Calculations on Ho-124 (Ba2Cu4HoO8) with r2SCAN yield a largest spin moment within a sphere without 4f moments of 0.47 μB.

Calculations on La2WO4(TeO3)2 [C2/c] with r2SCAN yield a calculated band gap of 3.9 eV.

With r2SCAN, we obtain for Se2SnV [P63/mmc] a nearest neighbours (V–Se) of 2.50 Å and a nearest neighbours (Sn–Se) of 2.94 Å.

With r2SCAN, we obtain for Cu2Pd9Zn [P4/mmm] a mean interband ε2 from 800 to 2500 nm of 38.

With r2SCAN, we obtain for Na4Ru(NO2)6·H2O [C2/c] a mean electron effective mass of 4.50 electron masses.

Calculations on BaIn3Pt [I4mm] with r2SCAN yield a mean Bader basin volume (Ba) of 27.7 Å³, a mean Bader basin volume (Pt) of 29.6 Å³ and a mean Bader basin volume (In) of 25.9 Å³.

With r2SCAN, we obtain for CuNiTe4 [C2/m] a unscreened plasma energy of free electrons of 4.82 eV, a least unscreened plasma energy over polarisations of 3.71 eV, a lowest plasmon of 17.57 eV, a plasmonic quality −ε1/ε2 at 633 nm of 0.91, a sunlight absorbed by an opaque piece of 29 % and a daylight through a 10 nm film of 28 %.

With r2SCAN+rVV10, we obtain for SbBO3 [Cc] a hole density of states mass of 2.1 m_e, an effective density of valence states at 300 K of 7.4e+19 per cm³ and a distance to the next valence band of 0.73 eV.

Calculations on La2Pt4Ga3Bi [P-4m2] with r2SCAN yield a permittivity at 633 nm (ε1) of -7.9 and a permittivity at 633 nm (ε2) of 14.

With r2SCAN, we obtain for Pd5Cu2In [I4/mmm] a mean Bader basin volume (Pd) of 16.0 Å³, a mean Bader basin volume (Cu) of 11.7 Å³ and a mean Bader basin volume (In) of 14.2 Å³.

Calculations on Y3Co [Pnma] with r2SCAN yield a volume of 26 Å³ per atom.

With r2SCAN+rVV10 shifted to the HSE06 gap, we obtain for C18H10S2 [P21/c] a refractive index at long wavelengths of 2.12, an electronic permittivity of 4.49, a refractive index at 589 nm of 2.32, a birefringence at long wavelengths of 0.726, a birefringence at 589 nm of 0.956 and an onset of direct absorption at 1 per μm of 2.63 eV.

With r2SCAN, we obtain for PtZn2 [Immm] a mean Bader charge (Pt) of -0.92 e and a mean Bader charge (Zn) of 0.46 e.

With r2SCAN, we obtain for CaCuGaGe2 [I-4m2] a nearest neighbours (Ge–Ge) of 2.46 Å, a nearest neighbours (Cu–Ge) of 2.52 Å, a nearest neighbours (Ga–Ge) of 2.52 Å and a nearest neighbours (Ca–Ge) of 3.25 Å.

Calculations on IrNbRhZn [I-4m2] with r2SCAN yield a mean Bader charge (Nb) of 1.52 e, a mean Bader charge (Rh) of -0.67 e, a mean Bader charge (Ir) of -1.17 e and a mean Bader charge (Zn) of 0.33 e.

Calculations on Mo2N [Pmm2] with r2SCAN yield a bulk modulus of 321 GPa. In experiments on Mo2N (phase not stated), the bulk modulus is 301 GPa.